Calculated properties

r2SCAN run on wurtzite GaN (space group P63mc), As on N's site next to P on N's site, charge 0, atom: As with 4 Ga at 2.24 to 2.27 Å, part of the defect finished: Bader charge of As (ground state) = -0.93 e
r2SCAN run on rutile germanium oxide, complex formed by an arsenic dopant on a germanium site and hydrogen at an interstitial site, charge 0, atom: As with 6 O at 1.86 to 2.31 Å, part of the defect finished: Bader charge of As (ground state) = 1.91 e
r2SCAN run on carborundum (space group F-43m, cubic), substitutional As on the Si site at the (111) extrinsic stacking fault, charge +1 finished: Bader charge of As (on the site nearest the fault plane) = 1.41 e, distance from As to its nearest atom (on the site nearest the fault plane) = 1.923 Å, Bader charge of As (far from the fault) = 1.38 e, distance from As to its nearest atom (far from the fault) = 1.927 Å